Relaxed structures from a DFT study of the step O-H* + O-SiMe2(NMe2)* → (O)2SiMe2* + HNMe2 (earlier: SiMe2(NMe2)2 binds at O-H and loses NMe2 as HNMe2) on hydroxylated α-Al2O3(0001), with 15.3 bridging OH per nm²

They can include metastable forms, forms that only their symmetry keeps from distorting, and reference structures, such as a clean host or a free molecule. Many lattices were held, and may come from another functional. Learned potentials proposed many of the starting structures, and made any amorphous part.

A slab (49 Al, 2 C, 25 H, 84 O and 1 Si atoms), relaxed in PBEsol with the first 35 atoms held:
161
Lattice="12.5758 0 0 -6.2879 10.891 0 0 0 20" pbc="T T F"
Al 0.001 0 4.75
Al 8.085 1.556 4.75
Al 3.594 3.112 4.75
Al -0.897 4.668 4.75
Al 7.187 6.224 4.75
Al 2.696 7.78 4.75
Al -1.796 9.335 4.75
O 11.002 0.59 4.887
O 1.299 1.069 4.887
O 3.871 1.453 4.887
O 6.511 2.146 4.887
O 9.383 2.625 4.887
O -0.621 3.009 4.887
O 2.019 3.702 4.887
O 4.892 4.181 4.887
O 7.464 4.565 4.887
O -2.472 5.258 4.887
O 0.401 5.737 4.887
O 2.972 6.121 4.887
O 5.612 6.814 4.887
O -4.091 7.293 4.887
O -1.519 7.677 4.887
O 1.121 8.369 4.887
O 3.994 8.848 4.887
O 6.565 9.233 4.887
O -3.37 9.925 4.887
O -0.498 10.404 4.887
O 2.074 10.788 4.887
Al 5.39 1.038 5.752
Al 0.899 2.594 5.752
Al 8.984 4.149 5.752
Al 4.492 5.705 5.752
Al 0.001 7.261 5.752
Al -4.49 8.817 5.752
Al 3.594 10.373 5.752
Al 2.695 0.518 6.042
Al 10.779 2.075 6.045
Al 6.291 3.63 6.042
Al 1.795 5.19 6.045
Al -2.694 6.742 6.043
Al 5.389 8.298 6.045
Al 0.9 9.854 6.045
O 4.275 0.068 7.04
O 6.789 0.556 7.04
O 9.602 0.933 7.042
O -0.22 1.628 7.047
O 2.295 2.111 7.036
O 5.112 2.485 7.034
O 7.869 3.178 7.042
O 10.384 3.664 7.042
O 0.615 4.045 7.043
O 3.372 4.736 7.042
O 5.889 5.224 7.033
O 8.704 5.599 7.037
O -1.113 6.292 7.044
O 1.399 6.784 7.045
O 4.209 7.156 7.044
O 6.966 7.848 7.038
O -3.097 8.337 7.034
O -0.278 8.714 7.04
O 2.476 9.404 7.047
O 4.989 9.893 7.043
O -4.775 10.27 7.038
Al 12.574 0 7.921
Al 8.09 1.553 7.919
Al 3.597 3.107 7.902
Al -0.899 4.667 7.926
Al 7.186 6.221 7.911
Al 2.698 7.786 7.937
Al -1.798 9.334 7.912
Al 5.393 1.034 8.372
Al 0.891 2.589 8.372
Al 8.983 4.147 8.375
Al 4.491 5.705 8.37
Al -0.001 7.267 8.373
Al -4.502 8.822 8.369
Al 3.593 10.372 8.384
O 8.363 0.122 9.239
O 11.186 0.488 9.248
O 1.108 0.961 9.234
O 3.865 1.673 9.224
O 6.7 2.03 9.237
O 9.204 2.522 9.244
O 2.191 3.581 9.235
O 4.714 4.062 9.209
O 7.46 4.789 9.226
O -2.281 5.139 9.229
O 0.227 5.634 9.244
O 2.967 6.353 9.235
O 5.795 6.699 9.233
O 8.286 7.187 9.221
O -1.531 7.91 9.217
O 3.799 8.742 9.249
O 6.557 9.459 9.232
O -3.19 9.819 9.228
O -0.683 10.298 9.24
O -0.597 3.248 9.27
O 1.303 8.246 9.262
Al 1.819 5.185 10.113
Al -2.717 6.742 10.123
Al 2.687 0.516 10.154
Al 10.791 2.091 10.18
Al 6.293 3.625 10.15
Al 5.386 8.298 10.161
Al 0.905 9.849 10.163
Al 12.544 0.02 10.508
Al 8.068 1.575 10.508
Al 3.585 3.115 10.473
Al -0.891 4.714 10.531
Al 7.151 6.242 10.499
Al -1.83 9.363 10.495
Al 2.66 7.772 10.563
O 5.119 2.626 11.338
O 3.204 4.662 11.307
O 8.701 5.743 11.33
O -1.354 6.282 11.336
H -0.659 6.987 11.322
O 4.242 7.295 11.334
O -0.286 8.842 11.345
O -4.768 10.424 11.343
O 4.064 0.001 11.408
O 6.936 0.431 11.401
H 4.828 0.629 11.423
O 9.616 1.102 11.362
O -0.404 1.554 11.427
O 2.42 2.014 11.378
O 7.666 3.108 11.411
O -2.014 3.571 11.424
H 8.425 3.741 11.42
O 6.029 5.097 11.393
H 3.941 5.317 11.363
O 6.771 7.775 11.407
O -2.989 8.237 11.367
H 7.549 8.386 11.41
O 2.27 9.326 11.429
O 5.127 9.774 11.4
H 3.05 9.933 11.438
H 0.399 2.127 11.462
O 1.616 6.632 11.515
O 0.607 4.414 11.574
H 7.384 0.107 12.202
H 2.834 1.702 12.201
H 5.281 2.93 12.242
H -1.529 3.254 12.208
H 6.484 4.772 12.189
H 8.895 6.022 12.236
H -2.588 7.92 12.194
H 5.562 9.447 12.205
H 9.771 1.411 12.267
H 4.412 7.502 12.263
H -0.105 9.108 12.258
H -4.582 10.682 12.257
Si 1.17 5.542 12.681
H -0.756 7.038 13.462
H 2.707 3.81 13.61
C 2.412 4.828 13.902
H 3.331 5.437 13.928
C -0.061 6.302 13.886
H -0.665 5.502 14.352
H 0.518 6.773 14.702
H 1.988 4.81 14.921
